r2SCAN run on orthorhombic ordered Rb0.5K0.5AuSe0.5S0.5 in #38, -1% (001) biaxial strain finished: energy relative to the unstrained cell = 0.578 meV/atom, mean in-plane stress, positive in tension = -0.324 GPa
LDA run on chalcopyrite BeGeN2, -0.8% (100) biaxial strain finished: energy relative to the unstrained cell = 1.336 meV/atom, mean in-plane stress, positive in tension = -2.953 GPa
r2SCAN run on Cs2RbRhF6 in R-3, +1.5% shear strain between [11-20] and [0001] (remark: doubtful: this method may have relaxed the cell to another structure than the given one) finished: energy relative to the unstrained cell = 0.319 meV/atom, shear stress = 0.385 GPa
r2SCAN+D3(BJ)-ATM run on trigonal Al3Ga2InAs6 in #156, +3% (0001) biaxial strain finished: energy relative to the unstrained cell = 20.82 meV/atom, mean in-plane stress, positive in tension = 4.501 GPa
LDA run on monoclinic CuAuRb2Se2 in #12, [001] axis strained uniaxially by +1% finished: energy relative to the unstrained cell = 0.530 meV/atom, uniaxial stress, positive in tension = 0.523 GPa
r2SCAN run on wurtzite BeSe, +3% (11-20) biaxial strain finished: energy relative to the unstrained cell = 16.92 meV/atom, mean in-plane stress, positive in tension = 5.084 GPa
PBEsol run on tetragonal AlGaBaSe4 in #125, +1.5% (001) biaxial strain finished: energy relative to the unstrained cell = 1.914 meV/atom, mean in-plane stress, positive in tension = 0.843 GPa
EAM (force field) run on cubic AgNi4Zr in #216, +2.4% (001) biaxial strain, out-of-plane dimension fixed finished: energy relative to the unstrained cell = 15.26 meV/atom, mean in-plane stress, positive in tension = 7.208 GPa
PBEsol run on orthorhombic Al3NPAs in #44, [010] axis strained uniaxially by -1% finished: energy relative to the unstrained cell = 0.740 meV/atom, uniaxial stress, positive in tension = -1.394 GPa
r2SCAN+D3(BJ)-ATM run on HgMg3Se3Te in P3m1, +2.4% biaxial strain in the (11-20) plane, other dimensions held finished: energy relative to the unstrained cell = 10.14 meV/atom, mean in-plane stress, positive in tension = 2.295 GPa
rSCAN run on tetragonal AlP in #136, +0.5% (100) biaxial strain finished: energy relative to the unstrained cell = 0.481 meV/atom, mean in-plane stress, positive in tension = 0.669 GPa
r2SCAN+D4 run on hexagonal InGaO3 in P63/mmc, +2.25% shear strain between [0001] and [11-20] finished: energy relative to the unstrained cell = 1.858 meV/atom, shear stress = 2.316 GPa
Stillinger-Weber (force field) run on wurtzite CdTe in P63mc, +1.5% biaxial strain in the (11-20) plane finished: energy relative to the unstrained cell = 2.577 meV/atom, mean in-plane stress, positive in tension = 0.795 GPa
PBEsol+D3 run on tetragonal ordered MgSe0.2Te0.8 in #119, -1% (001) biaxial strain finished: energy relative to the unstrained cell = 0.763 meV/atom, mean in-plane stress, positive in tension = -0.370 GPa
PET-OMat-S (machine-learned potential) run on orthorhombic tridymite (SiO2) in #20, +1% (001) biaxial strain finished: energy relative to the unstrained cell = 0.722 meV/atom, mean in-plane stress, positive in tension = 0.714 GPa
SevenNet-0 (machine-learned potential) run on monoclinic AlGaInN3 in #8, +0.8% (010) biaxial strain finished: energy relative to the unstrained cell = 1.733 meV/atom, mean in-plane stress, positive in tension = 2.727 GPa